| Crystal | Symmetry | Case | Functional | Remark | Result |
|---|---|---|---|---|---|
| silicon carbide | F-43m | V_C at the C core of the 30° Shockley partial dislocation, Burgers vector 1/6⟨112⟩, line along ⟨110⟩, glide plane (111), core structure: glide set, with its core atoms paired along the line, one defect per 12.3 Å of line | HSE06 on r2SCAN geometries | the same calculation in r2SCAN missed its lab check in Si | E$_{b}$ to the dislocation (E$_{b}$ > 0 attractive), E$_{F}$ − E$_{VBM}$ = 0.53 eV 1.79 eV; E$_{b}$ to the dislocation (E$_{b}$ > 0 attractive), E$_{F}$ − E$_{VBM}$ = 2.23 eV 3.56 eV |
| germanium | Fd-3m | platinum replacing germanium at the Shockley partial of 30° character, Burgers vector 1/6⟨112⟩, line along ⟨110⟩, glide plane (111), core structure: glide set, with its core atoms paired along the line, one defect per 16.1 Å of line | r2SCAN | this method missed its lab check in Si | defect–dislocation binding energy at midgap E$_{F}$, q = -1 at the core and q = 0 in the bulk, positive for attraction 0.92 eV; E$_{b}$ to the dislocation (q = 0, E$_{b}$ > 0 attractive) 0.92 eV; E$_{b}$ to the dislocation (q = -1, E$_{b}$ > 0 attractive) 1.09 eV |
| silicon | Fd-3m | ruthenium replacing silicon at the Shockley partial of 90° character, Burgers vector 1/6⟨112⟩, line along ⟨110⟩, glide plane (111), core structure: glide set, with the single-period reconstruction, one defect per 15.4 Å of line | HSE06 on r2SCAN geometries | the same calculation in r2SCAN missed its lab check | E$_{b}$ to the dislocation (q = 0, E$_{b}$ > 0 attractive) 0.77 eV |